DFT results

atomic Br adsorbed on Mo(110); optB88-vdW//rev-vdW-DF2 (remark: the same calculation in rev-vdW-DF2 missed its lab check on binding energies); harmonic free energy of adsorption at 10 Pa (200 °C): -3.00 eV; harmonic free energy of adsorption at 10 Pa (300 °C): -2.79 eV; harmonic free energy of adsorption at 10 Pa (400 °C): -2.59 eV